We ran r²SCAN + T-matrix and Boltzmann transport on the manganese interstitial in 3C-SiC [F-43m] (q = +2, S = 5/2, without phonon–carrier scattering, n<sub>def</sub> = 1×10²⁰ cm⁻³) (remark: this method missed its lab check on dopants that give free carriers; the defect's scattering is probably a little low; leaves out scattering by the defect's spin or reorientation; may not be converged in the phonon mesh) and found that its lattice thermal conductivity at 300 K with a boundary scattering length of 20 nm is 27.3 W/(m·K), its lattice thermal conductivity at 300 K with a boundary scattering length of 100 nm is 56.1 W/(m·K) and its lattice thermal conductivity at 300 K with a boundary scattering length of 1000 nm is 97.8 W/(m·K). We ran HSE06 (partly with r²SCAN force constants) + T-matrix and Boltzmann transport on Co on Zn's site in ZnInGaO4 [R3m] (ordered model, charge +1, 4 unpaired electrons, no free-carrier scattering, 1e20 defects/cm³) (remark: the same calculation in r2SCAN missed its lab check on dopants that give free carriers; the defect's scattering is probably a little low; leaves out scattering by the defect's spin or reorientation; the change in the bonds probably reaches beyond the atoms calculated; the real, disordered material conducts heat much less well) and found that its κ<sub>lat</sub> perpendicular to c at 300 K is 25.2 W/(m·K) and its lattice contribution to the thermal conductivity in the c direction at 300 K is 16.8 W/(m·K).